Calculations on Hf_i in monoclinic hafnium oxide [P21/c] (charge +3, spin 1/2, about C1 symmetry, nucleus: Hf with 7 O at 2.02 to 2.38 Å and 1 Hf at 2.56 Å, part of the defect and with the most spin) with r2SCAN on HSE06 geometries (remark: hardly checked against measurements for such a metal; the orbital term is left out, and may be large; the isotropic part lacks core polarization) yield an isotropic component of the ¹⁷⁷Hf hyperfine tensor of -4.67 MHz and a ¹⁷⁷Hf dipolar HFC A_dip (A∥ = A_iso + 2A_dip) of 13.7 MHz.

Calculations on a Zn atom (bonded to 4 O; 3.60 Å from the defect) at an O vacancy holding one H (charge -1; as H on metal; the missing O was bonded to 1 In, 1 Ga and 1 Zn; nearest metals Ga at 1.8 Å, Zn at 2.1 Å, In at 2.7 Å, In at 3.0 Å and Zn at 3.0 Å) in amorphous In-Ga-Zn-O (In:Ga:Zn = 5:1:6) with r2SCAN (remark: such values missed their lab check; a learned potential made the glass; it may ionize in a larger cell; metals trap two of the electrons, and in HSE06 such forms are almost never as stable as charge +1; includes a lasting rearrangement of the glass) yield a ⁶⁷Zn quadrupole coupling C_Q (eQV_zz/h) of 25.3 MHz and an electric-field-gradient (EFG) asymmetry η of 0.81.

With PBEsol, we obtain for wurtzite ZnO alloyed with Na and Sc at 4.17% and 4.17% of the cation sites, respectively (single-domain, fully relaxed Zn44Na2Sc2O48 supercell, one special quasi-random structure) (remark: not checked against measurements) a piezoelectric constant e33 of 1.32 C/m², a piezoelectric constant e31 of -0.61 C/m², a piezoelectric constant e15 of -0.46 C/m² and a piezoelectric stress constant e31,f of a clamped thin film of -1.34 C/m².

With RPBE + harmonic transition-state theory on rescaled r2SCAN geometries and vibrations, we obtain for Cl migration by the interstitial mechanism in Al3Sc [Pm-3m] (remark: not checked against measurements; most of the impurity would be trapped at vacancies, so a measured diffusivity would be lower) a log₁₀ D (D in m²/s) at 100 °C of -13.8, a log₁₀ D (D in m²/s) at 400 °C of -10.9, a log₁₀ D (D in m²/s) at 800 °C of -9.6, a diffusion activation energy Q (from the slope of the Arrhenius plot at 400 °C) of 0.48 eV and a log10 of the diffusion pre-exponential factor D0 (m²/s) at 400 °C of -7.3.

With rev-vdW-DF2//r2SCAN+rVV10, we obtain for the reaction O-H* + GaMe3 → O-GaMe2* + CH4 (first ligand exchange) on Si(100)-(2×1) with each dimer carrying OH on one atom and H on the other, OH always on the same side of the row (surface cell area 1.18 nm²) (remark: not checked against measurements) an E_ads before reaction (negative = bound) of -0.75 eV, an energy change on going from the separated reactants to the separated products of -1.56 eV and a pre-desorption reaction energy, from separated reactants to adsorbed products of -1.47 eV.

With r2SCAN on r2SCAN+rVV10 geometries, we obtain for a C atom (bonded to 3 H and N; one of 6 alike) of intact adsorbed HfCp(NMe2)3 on dehydrated amorphous SiO2 surface exposing strained silicon atoms and bearing 1.4 free OH groups per square nanometer (surface coverage 0.69 nm⁻²) (remark: one small patch, and a learned potential made the glass; the surface is metastable, as it has a lower form; partly dissociated, with a bond stretched by over 18%) a Bader atomic charge q(C) in the electronic ground state of 0.36 e, a Q_Bader of C (final state, incl. core-hole charge) of -0.78 e, a Bader electrons gained by the adsorbate upon core-hole creation (overestimates the charge transfer) of 0.10 and a range of initial-state C 1s core-level shifts among like atoms (max − min) of 0.61 eV.

Calculations on fcc copper (111) surface with 5.6 nitrogen atoms per square nanometer, deposited at random sites and annealed (ensemble average over 2 supercells, each 89 Å² in surface area) with r2SCAN (remark: some of the deposited atoms didn't stay) yield an average Cu-N bonding distance, added atoms to substrate atoms of 1.92 Å.

Calculations on the gas-phase dissociative ionization e⁻ + SeHMe → SeH⁺ + CH3 + 2 e⁻ with B2GP-PLYP-D3(BJ)//ωB97X-D3(BJ) (remark: not checked against measurements) yield a 0 K thermochemical threshold energy of 12.29 eV.

With rev-vdW-DF2, we obtain for the reaction AlH3(N(CH3)3)* → AlH3* + N(CH3)3* on Al-terminated θ-CuAl2(001) precovered with 1.1 acac per nm² (1.83 nm² cell, acac: acetylacetonate) (remark: this method missed its lab check on clean surfaces' barriers; only an estimate, as no saddle converged) an activation energy from the adsorbed reactant of 0.99 eV and an ETS − E(gas-phase reactant) of -0.66 eV.

With ωB97M-V/SMD//B3LYP-D4, we obtain for the second intermediate in the aqueous cleavage of the Y-O bond of YF2(H2O)-OY(OH)2(H2O) (a cluster model of Y2O3) by F⁻ (3 further explicit waters, etchant at 1 mol/L, a path on which the metal first binds the new group; at this point: with the bond whole and a new group other than water on the metal) a Wiberg bond index of the Y–O bond to the leaving group of 0.21, an intrinsic atomic orbital partial charge on the central yttrium atom of 1.50 e and a net atomic charge of the leaving O from IAO population analysis of -0.68 e.

Calculations on an H atom (neighbours Zn at 1.74 Å (which has 4 O), In at 2.45 Å (5 O); nearest O at 2.28 and 2.50 Å) with the most spin in its sphere at interstitial H (charge 0; as H on metal; nearest metals Zn at 1.7 Å, In at 2.4 Å, Ga at 2.5 Å, Ga at 2.6 Å and In at 3.0 Å) in InGaZnO4 quenched into the amorphous state at 3 K ps⁻¹ with r2SCAN (remark: a learned potential made the glass; this form is never the stable one in HSE06) yield a ¹H a_iso of 966 MHz, a ¹H HFCC (smallest-magnitude principal component) of 965 MHz, a ¹H HFCC (intermediate-magnitude principal component) of 965 MHz and an A_max(¹H) (hyperfine principal value of largest magnitude) of 968 MHz.

With rev-vdW-DF2 on r2SCAN+rVV10 geometries, we obtain for one H2 molecule in phosphorus-doped oxide (PSG) with 1 P per 8 Si (Si32P4O74 cell) (at the migration bottleneck of one glass model, inside a ring with 9 Si, 2 P and 11 O members, centred 1.42 Å from the nearest atom before gas insertion, tightest contact 1.98 Å from guest H to host O) (remark: not checked against measurements; the glass is a bond-switching model) an activation energy of permeability (peak of the lowest-barrier path across the glass, gas-phase reference) of 0.50 eV and a bottleneck energy of the easiest diffusion path through the glass, relative to the most stable site of 0.62 eV.

Calculations on gaseous W(CO)(N2) (name: carbonyl(dinitrogen)tungsten) with ωB97M-V//ωB97X-D3(BJ) (remark: not checked against measurements; a ground state's spin is unsure) yield a vertical ionization potential of 6.54 eV and an adiabatic IE of 6.35 eV.

With PBEsol, we obtain for Mg_Al in B3 aluminum phosphide (in the q = -1 charge state) a nearest-neighbor Mg–P distance (4 P atoms) of 2.47 Å and a Mg–P stretching force constant for the 4 nearest P neighbors of 5.1 eV/Å².

With PBEsol, we obtain for an anatase TiO2 supercell of 16 formula units with 1 Ti replaced by Sr and 2 H added interstitially (most favorable arrangement found, C2 symmetry, no external stress, a ≤ b in the ideal anatase frame) (remark: not checked against measurements) a unit-cell dimension a of 3.763 Å, a b-axis length of 3.763 Å, a c-axis length of 10.082 Å, a cell volume divided by the number of formula units of 35.68 Å^3 and a largest deviation of α, β or γ from 90° of 0.3 deg.

Calculations on a C_Si-C_i pair in 4H-silicon carbide (4H polytype, charge +1, Cs symmetry, local vibrational mode: the 3rd highest of 7) with r2SCAN yield a kinetic energy distribution (KED) fraction for one of the two C atoms in the defect of 0.55, a fraction of the mode's kinetic energy on one C atom 1.52 Å from the defect C (larger fraction of 2 such atoms) of 0.22, an E_kin(atom)/E_kin(mode) for C at 1.52 Å from the defect C (smaller ratio of 2 such atoms) of 0.21 and a vibration angle from the c-axis for one of the two defect C atoms of 89 deg.